Calculated properties

Crystal & Space group & System & Method & Remark & Result \\
\hline
Si (elemental silicon) & - & tin–nitrogen defect pair (Sn_Si–N_Si), charge 0, spin 1/2, about C3v symmetry, nucleus: Si with 4 Si at 2.34 to 2.36 Å, 3.94 Å from the atom with the most spin, mean of 3 alike & PBEsol on HSE06 geometries & - & ∫(ρ↑ − ρ↓) dV over the atom's Voronoi cell 0.024 electrons \\
bare Cu(111) slab & - & RuO4 adsorbed on a full inhibitor layer of pyrrole (bound by pyrrole → C4H4N* + ½ H2; 4.0 per nm²), less one molecule per cell,, supercell area of 1.48 nm² & transition-state theory on optB88-vdW//r2SCAN+rVV10 & not checked against measurements; with estimated vibrations & Arrhenius E_a for molecular desorption at 250 °C 2.75 eV; log10 of the first-order rate constant for molecular desorption in s⁻¹ at 150 °C -15.8; log10 of the first-order rate constant for molecular desorption in s⁻¹ at 250 °C -9.5; log10 of the first-order rate constant for molecular desorption in s⁻¹ at 350 °C -5.2 \\
an isolated pair of neutral S and Ar atoms & - & lowest electronic state found, classical scattering by the repulsive part of the potential, by centre-of-mass energy & scalar-relativistic MP2 & not checked against measurements; less sure, as one determinant describes the pair poorly & transport cross section at 3000 eV 0.355 Å² \\
lithium–selenium neutral-atom pair in isolation & - & lowest electronic state found, relative to the separated-atom limit & scalar-relativistic r2SCAN & not checked against measurements & E_int at R = 1.4 Å 3.507 eV; E_int at R = 1.5 Å 1.494 eV; E_int at R = 1.6 Å 0.086 eV; E_int at R = 1.8 Å -1.678 eV; E_int at R = 2 Å -2.645 eV \\
hydrogen interstitial (H_i) in a-In-Ga-Zn-O with In:Ga:Zn = 2:3:1 & - & per-site values, averaged & HSE & a learned potential made the glass; not checked against measurements; some of its traps are shallow in r2SCAN, and may ionise in a larger cell & energy of a hydroxyl with two nearby trapped electrons relative to the hydride in charge state -1 -0.34 eV \\
gaseous RuO2Br & - & name: bromodioxoruthenium & binary-encounter-Bethe (BEB) theory on Hartree-Fock orbitals with an ωB97M-V threshold & not checked against measurements; Hartree-Fock's electronic state may differ from DFT's & maximum of the total ionization cross section σ_ion(E) for electron collisions 10.0 Å²; energy of the electron-impact ionisation cross-section maximum 83 eV \\
one N atom replacing one O atom in a-Ga2O3 & - & site: O, original bonds: O–Ga 1.81 Å, O–Ga 1.87 Å, O–Ga 1.92 Å & r²SCAN & a learned potential made the glass; not checked against measurements, and a related check on crystals missed; one site in one model & E(+/-) - E_VBM 0.93 eV \\
amorphous gallium zinc oxide with an atomic Ga:Zn ratio of 1:1 & - & Ga atom (bonded to 4 O; 3.31 Å from the defect) at an O vacancy (charge +2; the missing O was bonded to 1 Ga and 3 Zn; nearest metals Zn at 2.0 Å, Zn at 2.3 Å, Zn at 2.5 Å, Ga at 3.2 Å and Ga at 3.2 Å) & LAK on r2SCAN geometries & such values missed their lab check; a learned potential made the glass; includes a lasting rearrangement of the glass & gallium-71 quadrupolar coupling C_Q -28.0 MHz \\
Al3Ni & Pnma & Al on Ni's site paired with one Ni vacancy & GGA-PBEsol & the same calculation in r2SCAN missed its lab check on diffusion in compounds; a lower path may exist & a-axis diffusion barrier 2.84 eV; activation energy for diffusion along a (formation + migration), stoichiometric crystal at 300 °C 5.41 eV; E_m along b 2.21 eV; Q_b (formation plus migration), stoichiometric composition at 300 °C 4.78 eV; E_m along c 2.84 eV; activation energy for diffusion along c (formation + migration), stoichiometric crystal at 300 °C 5.41 eV \\
GaN (gallium(III) nitride) & - & arsenic incorporated on the gallium sublattice (As_Ga), net charge +2 e & r²SCAN & - & on-site IFC of As (softest axis) 31.7 eV/Å²; on-site IFC of As (intermediate axis) 32.8 eV/Å²; As self-force constant along the stiffest principal axis 32.8 eV/Å² \\
(101) surface of α-cristobalite SiO2 bearing 2.4 trimethylsiloxy and 2.4 OH groups per square nanometer & - & F atom (bonded to C of the surface; accepting an H bond from O) of reacted XeF2 (split into Xe (with no bond to the surface), F (on Si) and CH3F (with CH3 from the slab, with no bond to the surface)), adsorption density 0.61 nm⁻² & HSE06 ΔSCF on r2SCAN+rVV10 geometries & not checked against measurements; one of several forms of this termination; other products may be lower & F 1s BE shift (reference: F attached to Xe in XeF2 vapor) 0.35 eV \\
bare Mo(110) slab & - & reaction MoO2Cl2 → MoOCl2* + O* at a full inhibitor layer of pivalic acid (bound by tBuCOOH → C5H9O* + O* + ½ H2; 2.6 per nm²), supercell area of 1.54 nm² & r2SCAN+rVV10 & not checked against measurements; the inhibitors move aside, over an unknown barrier & reaction energy from the separated reactants to the adsorbed products -2.70 eV \\
second transition state in the aqueous cleavage of the Si-O bond of SiF3-OB(OH)2 (a cluster model of borosilicate glass) by F⁻ & - & 3 further explicit waters, etchant at 1 mol/L, associative path; at this point: Si-O forms & B3LYP-D4/C-PCM & - & distance between the central Si and the leaving O 1.673 angstrom; unsigned wavenumber of the imaginary mode 88 cm^-1; forming Si–O bond distance 2.938 angstrom; forming bond–leaving group bond angle 74 degrees \\
gaseous SnCl3(OCH2CF3) & - & - & PBE0-D3(BJ) & - & magnitude of the dipole moment 1.51 D; HOMO level -9.30 eV; calculated E_gap (HOMO-LUMO) 6.35 eV; ZPVE 134.4 kJ mol⁻¹; S°_298 480 J/(mol K); harmonic wavenumber of the strongest infrared band 1208 cm^-1 \\
the gas-phase reaction Ni(CO)3 → Ni(CO)2 + CO & - & - & PBE0-D3(BJ) & this method missed its lab check & bond dissociation enthalpy, ΔH_298 141.9 kJ mol⁻¹; reaction entropy at 298 K and 1 bar 150 J/(mol K) \\
In-Ga-Zn oxide (amorphous, 3:1:2 metal atomic ratio) & - & O atom (bonded to 1 In and 3 Zn; 3.10 Å from the defect) at an O vacancy (charge +2; the missing O was bonded to 1 In, 1 Ga and 2 Zn; nearest metals Ga at 1.9 Å, In at 2.4 Å, Zn at 2.4 Å, Zn at 2.9 Å and Zn at 3.0 Å) & HSE06 on r2SCAN geometries & such values missed their lab check; a learned potential made the glass; includes a lasting rearrangement of the glass & NQCC C_Q for ¹⁷O -3.60 MHz \\
an isolated pair of neutral Sb and Re atoms & - & lowest electronic state found, relative to the separate atoms & scalar-relativistic LDA & not checked against measurements & E_int at R = 0.9 Å 461.8 eV; E_int at R = 1 Å 291.8 eV \\
4H-carborundum & - & oxygen–vacancy defect pair (O_i–V_Si), 4H polytype, charge -1, spin 1/2, on the hexagonal site of Si, about Cs symmetry, nucleus: C with 3 Si at 1.82 to 1.84 Å, with the most spin & DD-PBE0 on HSE06 geometries & - & ¹³C isotropic hyperfine parameter a_iso 111 MHz; b(¹³C) (where A∥ = a + 2b) 59.1 MHz; ∫(ρ↑ − ρ↓) dV over the atom's Voronoi cell 0.642 electrons \\
parallel bilayer of CdI2-type PbCl2 on InSe in AbbA BcA stacking & - & stacking listed bottom to top, anions in uppercase, layers strained to a common in-plane lattice constant & HSE06-D3(BJ) on r2SCAN+rVV10 geometries & not checked against measurements & electrostatic potential difference (vacuum above minus vacuum below) 84.4 mV \\
nitrogen–zirconium neutral-atom pair in isolation & - & lowest electronic state found, relative to the separated-atom limit & scalar-relativistic MP2 & not checked against measurements & E_int at R = 1.4 Å -3.476 eV; E_int at R = 1.5 Å -5.629 eV \\
underdense amorphous InGaZnO4 of density 4.75 g/cm³ & - & O atom (bonded to 1 Ga and 2 Zn; 2.66 Å from the defect) at an O vacancy holding one H (charge +1; as H on metal; the missing O was bonded to 1 In and 3 Zn; nearest metals Zn at 1.9 Å, In at 1.9 Å, Zn at 2.0 Å, Zn at 3.1 Å and Zn at 3.2 Å) & r²SCAN & such values missed their lab check; a learned potential made the glass & NQCC C_Q for ¹⁷O 5.34 MHz; asymmetry parameter of the nuclear quadrupole interaction 0.47 \\
In-Ga-Zn oxide (amorphous, 1:1:2 metal atomic ratio) & - & In atom (with a share of the trapped electrons; neighbours O at 2.10, 2.10, 2.19 and 2.21 Å; nearest metal In at 2.78 Å; 2.6 Å from the defect) at an O vacancy holding one H (charge -1; as H on metal; the missing O was bonded to 3 In and 1 Zn; nearest metals Zn at 1.9 Å, In at 2.2 Å, In at 2.6 Å, In at 3.1 Å and Zn at 3.7 Å) & r²SCAN & such values missed their lab check, which had only other elements; a learned potential made the glass; metals trap two of the electrons, and in HSE06 such forms are almost never as stable as charge +1; includes a lasting rearrangement of the glass & ¹¹⁵In C_Q 210 MHz; asymmetry parameter of the nuclear quadrupole interaction 0.25 \\
Hf0.5Zr0.5O2 in the antipolar orthorhombic phase, space group Pbca (No. 61) & - & Hf16Zr16O64 SQS supercell, one configuration, matched to the polar phase's (001) plane at -1% biaxial strain, own lowest-energy orientation & r²SCAN & not checked against measurements & energy relative to the polar orthorhombic Pca2_1 film -19.2 meV per formula unit \\
gaseous isopropoxodimethylgallium (GaMe2(OiPr)) & - & C atom (bonded to 3 H and Ga; one of 2 alike), isolated gas-phase molecule & PBEsol ΔSCF on r2SCAN+rVV10 geometries & its lab check passed, but lacked some of these elements & vacuum-referenced C 1s core-level binding energy calibrated against one experimental peak 289.92 eV; C 1s core-level shift with respect to C bound to 4 H atoms in gaseous CH4 -0.92 eV \\
the reaction CH3CCHCCH2* → CH2CCHCCH2* + H* on Sc/Si-terminated ScSi(010) (axes c < a < b) & - & - & r2SCAN+rVV10//rev-vdW-DF2 & the same calculation in rev-vdW-DF2 missed its lab check & forward activation barrier from the adsorbed reactant 1.15 eV \\
In-Ga-Zn oxide (amorphous, 1:2:1 metal atomic ratio) & - & Ga atom (neighbours O at 1.81, 1.85, 1.90 and 1.92 Å; nearest metal Ga at 2.73 Å; 4.51 Å from the defect) at an O vacancy (charge +1; the missing O was bonded to 1 In and 2 Ga; nearest metals In at 1.7 Å, Ga at 2.0 Å, Ga at 2.0 Å, Ga at 3.6 Å and Ga at 3.8 Å) & HSE06 on r2SCAN geometries & a learned potential made the glass; this form is never the stable one in HSE06 & s-orbital spin population in the atom's PAW sphere 0.002 electrons; atomic p spin population (PAW sphere) 0.002 electrons; d-orbital spin population in the atom's PAW sphere 0.001 electrons \\
interstitial Mg atom in low-density a-SiO2 & - & charge 0 e, most stable site in each amorphous cell, cell-averaged & HSE06 on r2SCAN geometries & not checked against measurements; the glass is a bond-switching model & solution energy (atomic Mg reference) -1.00 eV \\
gaseous SnCl3(OMe2) & - & name: trichloro(dimethyl ether)tin & ωB97M-V//ωB97X-D3(BJ) & not checked against measurements & first adiabatic ionization energy 6.91 eV \\
cubic BAs & F-43m & H on As's site, charge -1, 1 unpaired electron, H relaxed off the site, no free-carrier scattering, 1e20 defects/cm³ & r2SCAN + T-matrix and Boltzmann transport & this method missed its lab check on dopants that give free carriers; leaves out scattering by the defect's spin or reorientation & mean phonon scattering rate at 1.5 THz due solely to defect-induced IFC changes 1.5 ns⁻¹; mean phonon scattering rate at 2 THz due solely to defect-induced IFC changes 32 ns⁻¹; mean phonon scattering rate at 3 THz due solely to defect-induced IFC changes 37 ns⁻¹; mean phonon scattering rate at 4 THz due solely to defect-induced IFC changes 110 ns⁻¹; mean phonon scattering rate at 6 THz due solely to defect-induced IFC changes 77 ns⁻¹; mean phonon scattering rate at 8 THz due solely to defect-induced IFC changes 77 ns⁻¹ \\
Hf0.5Zr0.5O2/SiO2 (IL)/Si(001) & - & O atom (bonded to 1 Si at 1.61 Å and 1 Zr at 2.04 Å with an angle of 157°; 0.9 Å into the amorphous SiO2 from the SiO2/Hf0.5Zr0.5O2 interface nearest the channel's upper face) in a stack & HSE06 ΔSCF & atoms' shifts narrowly missed their lab check; one small model of the interface & O 1s BE shift (vs. mean line inside the a-SiO2 on top of the channel) -1.14 eV \\
Al2O3/Si(001) interface with a nearby oxygen vacancy & - & 0.2 Å into the amorphous Al2O3 from interface 1, the upper (001) face of Si against Al2O3, total charge +1, reaction: H in the O vacancy → the vacancy + H on a nearby anion & r²SCAN & one path at one site in one model; more than one step, with one saddle converged; not checked against measurements & forward reaction barrier 1.85 eV; E_TS − E_FS 1.69 eV \\
hydroxylated monoclinic HfO2(-111), with 2.3 terminal OH and 2.3 bridging OH per nm², after adsorbing 0.8 HF per nm² & - & 1.31 nm² cell & r2SCAN+rVV10 & from a provisional projection & ⟨ICOHP⟩ of F–Hf bonds, added F bound to 1 Hf -6.30 eV; ICOBI bond index of the F–Hf bonds, averaged over added F with Hf coordination number 1 0.73 \\